With HSE06, we obtain for Na2Mg(CO3)2 in R-3, No. 148 a computed min. direct gap of 6.68 eV.
With r2SCAN+rVV10, we obtain for the cobalt interstitial in Ga2BiP in I-42d, No. 122 a volume occupied by a single inserted Co atom of 12.3 Å³ and a change in total magnetic moment of the cell on adding one Co atom of 1.13 μ_B.
With r2SCAN, we obtain for the (111) surface plane of CePtSi2 in Cmcm, No. 63 a work function of 4.0 eV.
Calculations on KCd2Sb2 in P4/nmm, No. 129 with r2SCAN+rVV10 yield an enthalpy of formation of -0.3 eV atom⁻¹.